Simulation summary

We ran r2SCAN+rVV10 on a Br atom (bonded to Ti; one of 4 alike) of gaseous titanium tetrabromide (TiBr4) (isolated molecule) and found that its d_Br-Ti is 2.32 Å.